1. orthorhombic Hf₃AlN (hafnium aluminum nitride) [Cmcm], (130) surface plane: DFT (r2SCAN) work function 3.93 eV
2. tetragonal BaMg₂Si₂ (barium magnesium silicide) [I4/mmm], (001) surface plane: DFT (r2SCAN) work function 2.45 eV
3. trigonal KSi₂ (potassium silicide) [P-3m1], (0001) surface plane: DFT (r2SCAN) work function 1.67 eV
4. rhombohedral intermetallic Ti₂Mo₂Tc₂Al(11-23) slab [R-3m]: DFT (r2SCAN) work function 4.19 eV
5. orthorhombic intermetallic TaOsIr(013) slab [Pnma]: DFT (r2SCAN) work function 4.72 eV
6. A15 V₃Ni(321) slab: DFT (r2SCAN) work function 3.95 eV
7. tetragonal intermetallic Ta₃Re₄Al(112) slab [I4/mmm]: DFT (PBEsol) work function 4.52 eV
8. ThCoAlH2 [P63/mmc], (11-24) surface: DFT (r2SCAN) work function 3.57 eV
9. tetragonal intermetallic LiTa₃Os₄(103) slab [I4₁/amd]: DFT (r2SCAN) work function 4.40 eV
10. tetragonal intermetallic IrCuGa₂(112) slab [P4/mmm]: DFT (r2SCAN) work function 4.91 eV
11. orthorhombic TiW₂B₄ (titanium tungsten boride) [Immm], (015) surface plane: DFT (r2SCAN) work function 4.62 eV
12. orthorhombic intermetallic TbNiGa₄(130) slab [Cmcm], no spin: DFT (r2SCAN) work function 4.45 eV
13. rhombohedral intermetallic Sc₂WAl₃(01-12) slab [R-3m]: DFT (r2SCAN) work function 3.88 eV
14. monoclinic Er₄Mg₇Ge₆ (erbium magnesium germanide) [C2/m], (100) surface plane: DFT (r2SCAN) work function 3.14 eV
15. tetragonal AcCuSb₂ (actinium copper antimonide) [P4/nmm], (112) surface plane: r2SCAN+rVV10 work function 3.97 eV
16. cubic intermetallic Au₂HfAl(311) slab [Fm-3m]: DFT (r2SCAN) work function 4.09 eV
17. trigonal intermetallic V₂Re(10-12) slab [P-3m1]: DFT (r2SCAN) work function 3.77 eV
18. B20 PtGa(210) slab: DFT (r2SCAN) work function 4.80 eV
19. tetragonal Hf₂OsSi₂ (hafnium osmium silicide) [P4/mbm], (111) surface plane: DFT (r2SCAN) work function 4.37 eV
20. tetragonal Rh₂ZnTe (rhodium zinc telluride) [I4/mmm], (114) surface plane: DFT (r2SCAN) work function 4.46 eV
21. TiMoB3 [Cmcm], (151) surface: DFT (r2SCAN) work function 4.32 eV
22. rhombohedral intermetallic Y₂RuIr₃(12-32) slab [R-3m]: DFT (r2SCAN) work function 3.80 eV
23. hexagonal intermetallic Zr₅AgGa₃(0001) slab [P6₃/mcm]: DFT (r2SCAN) work function 3.43 eV
24. tetragonal intermetallic V₃Re₄Al(100) slab [I4/mmm]: DFT (r2SCAN) work function 4.94 eV